Crystal & Symmetry & Case & Functional & Remark & Magnetization M [μ_B/atom] \\
\hline
MnIr4 & I4/m, tetragonal & (110) slab, thickness t = 8.5 Å & r²SCAN & not the ground state & 0.8 \\